| Compound | Space group | Case | Functional | Result | measured |
|---|---|---|---|---|---|
| Rh3CrO6 | Pc | - | DFT (r2SCAN) | largest atomic moment 2.35 μB; magnetisation 0.00 T; lead of parallel spins over the best other order -5 meV per magnetic atom | - |
| Mg3H4O | P-3m1 | - | r2SCAN+rVV10 | formation energy -0.90 eV per atom | - |
| TiMn5O12 | Cmmm | gap: HSE06, wavelength: 193, thickness: 500 | an independent-particle absorption spectrum (r2SCAN, shifted to HSE06's gap) | calculated height of the onset of absorption above the band gap 0.24 eV; refractive index at 193 nm 2.37; birefringence at 193 nm 0.488 | - |
| Li6Hf2Zr5TiNi8In6Pb2 | Cm | - | hybrid DFT (HSE06) | formation energy -0.43 eV per atom | - |
| Mo2Tc | I4/mmm | - | DFT (r2SCAN) | calculated band gap 0.00 eV | - |
| Hf7CeO16 | P1 | - | DFT (r2SCAN) | volume 11.9 Å³ per atom | - |
| SnIn2CaN4 | I-42m | - | DFT (r2SCAN) | shear modulus 43 GPa; Young's modulus 115 GPa | - |
| Ni3GeO6 | R-3 | double counting: following, bands: r2scan, kelvin: 600, wavelength: 633 | r2SCAN+DMFT at 600 K with no U on the anions, paramagnetic, at long wavelengths | long-wave refractive index by DMFT 2.95 | - |
| RuV11Si4 | I-42m | - | DFT (r2SCAN) | density 6.31 g/cm³; energy above competing phases -6 meV/atom; cohesive energy 5.35 eV/atom; states at Fermi level 0.90 per eV per atom | - |
| CsGe2I5 | C2/m | - | hybrid DFT (HSE06) | calculated least direct gap 1.55 eV; calculated band gap with spin-orbit coupling 1.44 eV | - |
| osmium disilicide | Cmce | temperature: 300 | Boltzmann equation in r2SCAN | mean lattice thermal conductivity in r2SCAN at 300 K 20.5 W/(m K); lattice thermal conductivity in its worst direction at 300 K by the Boltzmann equation in r2SCAN 19.38 W/(m K); ratio of the best direction's lattice thermal conductivity to the worst's at 300 K by the Boltzmann equation in r2SCAN 1.10; mean width of the phonons, as a share of their frequency, at 300 K by the Boltzmann equation in r2SCAN 0.51 %; share of the lattice thermal conductivity that is tunnelling between modes at 300 K by the Boltzmann equation in r2SCAN 1.88 % | - |
| β-manganese sulfide | F-43m | - | r2SCAN+rVV10 | formation energy -1.10 eV per atom | formation enthalpy = -47.6 kcal/mol (β, sphalerite, 298 K) |
| Zn3Tc2Ca | P6/mmm | - | DFT-PBEsol | net magnetic moment 0.00 μB per atom | - |
| YTaB4 | P6/mmm | spin-orbit: if heavy | Ziman's formula (on r2SCAN's electron-phonon coupling, with PBEsol's spin-orbit correction) | rise of the phonon-limited resistivity with temperature at 300 K in r2SCAN, with any correction for spin-orbit coupling 0.501 % per K | - |
| MoSmO3 | R-3 | - | r2SCAN+U | density 7.02 g/cm³; energy above competing phases 136 meV/atom | - |
| PdBaF5 | C2/c | - | DFT (r2SCAN) | volume 14.7 Å³ per atom | - |
| tungsten oxydichloride | Immm | - | r2SCAN+U+rVV10 | formation energy -1.38 eV per atom | WOCl2 (phase not stated): formation enthalpy = -648 kJ/mol, or -1.68 eV/atom (298 K) |
| CsSbS2 | C2/c | - | r2SCAN+rVV10 | density 3.73 g/cm³; energy above competing phases 27 meV/atom; cohesive energy 3.30 eV/atom | - |
| Zr3La2O9 | P-1 | - | DFT (r2SCAN) | static dielectric constant 26.9 | - |
| In4AsP3 | P6_3mc | - | G0W0 from r2SCAN (with r2SCAN's spin-orbit coupling added) | calculated least direct gap by G0W0 with spin-orbit coupling 1.18 eV; calculated excess of the least direct gap over the band gap by G0W0 with spin-orbit coupling 0.00 eV | - |
| Zn3Au2La | P6/mmm | - | DFT (r2SCAN) | net magnetic moment 0.00 μB per atom | - |
| AuSrBaAs | F-43m | - | hybrid DFT (HSE06) | calculated least direct gap 1.25 eV | - |
| FeSeS | Pmn2_1 | - | r2SCAN+rVV10 | formation energy -0.43 eV per atom | - |
| KTaSe3 | P63/mmc | (21-31) surface | r2SCAN+rVV10 | surface energy 0.25 J/m² | - |